First-principles data

DFT (r2SCAN) gives an undercoordinated Si atom (two bonds to O, one to Si, one dangling) near the boundary between SiO₂ and the (110) surface of Si₀.₇₅Ge₀.₂₅ strained to a Si substrate (1.4 Å into the amorphous SiO2 from interface 1, total charge 0, reaction: Si-H + HCl → Si-Cl + H2) (remark: one path at one site in one model; not checked against measurements) an E_rel of the initial state (ref. charge-neutral passivated site alone and free HCl) of 0.31 eV, an energy of the activated complex (ref. charge-neutral passivated site alone and free HCl) of 1.58 eV and a reaction energy at infinite separation of reactants and products of -0.46 eV.
HISS predicts that a silicon dangling bond with two O back-bonds and one Si back-bond near the SiO₂/Si(110) interface (1.4 Å into the amorphous SiO2 from interface 1, total charge 0, reaction: Si-H + HCl → Si-Cl + H2) (remark: one path at one site in one model; not checked against measurements) has an E_rel of the initial state (ref. charge-neutral passivated site alone and free HCl) of 0.43 eV, an energy of the activated complex (ref. charge-neutral passivated site alone and free HCl) of 1.91 eV and a reaction energy at infinite separation of reactants and products of -0.28 eV.